Calculated properties

When substitutional Ti on the Sb site (Ti_Sb) (3-fold site) in a sheet of antimony sulfide (Sb2S3) (substitution level 1/12) is calculated with AM05 (remark: doubtful), the work function φ is 4.7 eV.
We ran r²SCAN+D3(BJ) on substitutional S on the Br site (S_Br) in indium oxybromide (InOBr) (Pmmn, orthorhombic) (25% S doping) and found that its a is 3.637 Å, its length of lattice vector b is 4.052 Å, its unit-cell edge length c is 8.576 Å, its average distance from the dopant site to its 2 nearest neighbors is 2.577 Å and its ΔV_atom/V_atom is -1.518 %.
When the (010) surface of W2Mo (Cmmm) (19.1 Å film) is calculated with DFT (PBE), the nearest-neighbor distance averaged over all atoms is 2.707 Å, the slab thickness between the outermost nuclei is 17.19 Å and the minimum atomic pair distance r_min is 2.637 Å.
When SnSi3 (P-4m2) is calculated with DFT (PBEsol), the mass per unit volume is 3.626 g/cm3, the nearest-neighbor distance averaged over all atoms is 2.433 Å, the Si–neighbour distance averaged over the 4 closest atoms is 2.446 Å and the Sn–neighbour distance averaged over the 4 closest atoms is 2.557 Å.
When 2H delafossite silver aluminum oxide(11-20) surface (5.8 Å thick film) is calculated with MACE-MPA-0 (machine-learned potential), the surface energy γ is 1.0 J m⁻².
We ran r2SCAN meta-GGA on Ge3C (C2/m) and found that its density of electronic states g(E) within roughly 0.4 eV on either side of the Fermi level is 0.058 states/eV per atom.
We ran mBJ on substitutional Cd on the Al site (Cd_Al) in ScAlN2 (Cm, monoclinic) (+1.5% (10-10) biaxial strain ({211} of the parent cubic lattice), 1 out of 9 replaced) and found that its net magnetic moment of the simulation cell (spin only) is 1 Bohr magnetons and its maximum local spin moment is 0.288 Bohr magnetons.
When a 2D sheet of Sn2SiGeSe4S4 is calculated with DFT-LDA (remark: doubtful: it includes the strain energy of another functional's geometry), the E_f is -0.3 eV per atom.